crystal	symmetry	theory	E_mix (ref. Zr2Pd and Ti2Pd, both I4/mmm) [meV per atom]
ZrTi3Pd2	Amm2	RPA@r2SCAN	20.33